{"compound": "Sc4MgZn3Sn4", "space_group": "Imm2", "method": "DFT (r2SCAN)", "volume per atom [Å³ per atom]": 20}
{"compound": "LuInB2O6", "space_group": "R-3", "method": "MACE-MPA-0 (machine-learned potential)", "volume per atom [Å³ per atom]": 11}